compound; space group; case; method; remark; result
HfTiSbP; P63mc; -; GGA-PBE; -; density of states within about 0.4 eV of the Fermi level 0.370 states/eV per atom
indium phosphide (InP); -; (110) slab, ca. 8 Å thick; HSE06@PBE; -; ionization energy 5.63 eV
Bi2 In1 Sb1 Te6; Cm; -; LDA; -; density of states within about 0.4 eV of the Fermi level 0.183 states/eV per atom
silver chromium disulfide (AgCrS2); R3m; (11-20)-oriented surface, 7.1 Å slab; MACE-MPA-0 (machine-learned potential); -; surface energy 0.48 J/m²
calcium zinc antimonide (CaZn2Sb2); P-3m1; (10-11)-oriented surface, 6.9 Å slab; GGA-PBE; -; "mean distance to the nearest neighbour 2.752 Å; distance between the film's outermost nuclei 4.223 Å; shortest distance between two atoms 2.608 Å"
Li8SiGeO8; Amm2; -; SevenNet-0+D3(BJ) (machine-learned potential); -; volume 9.2 Å³ per atom
InGaN2; -; (11-20) film, about 8 Å thick (on the ordered crystal's own axes); GGA-PBEsol; -; electron affinity 4.40 eV
Heusler LiAg2Sn(110) surface; Fm-3m; 4.6 Å slab; GGA-PBEsol; -; surface energy 0.72 J/m²
Mo4Se5S3; Cm; sheet, 1 layer; HSE06@PBE; -; calculated smallest direct gap 1.994 eV
Ta-Nb-Ru compound TaNbRu2; P4/mmm; (110)-oriented surface, 4.3 Å slab; GGA-PBE; -; work function 4.34 eV
L10 NiCu; -; -; GGA-PBE; doubtful; density of states within about 0.2 eV of the Fermi level 1.208 states/eV per atom
GeSi2; Cm; neutral Ge-on-Si antisite (site 3 of 5), 36-atom cell; GGA-PBE; -; "calculated widest gap near the Fermi level 0.597 eV; calculated gap between filled and empty levels 0.597 eV"